DFT results

compound, case, functional, remark, "defect formation energy at the electrode Fermi level, referenced to N2 and O2 molecules [eV]"
N-for-O substitution in a monoclinic HfO2(010) stack with TiN(001) electrodes on both sides, "4.3 Å from the electrode's outer plane at interface 1, in the monoclinic HfO2, at a site bonded to 3 Hf, 9.4×10¹³ per cm²", HSE, one site in one model; includes another atom's leaving its site; includes a wider rearrangement of the stack; not checked against measurements, 1.74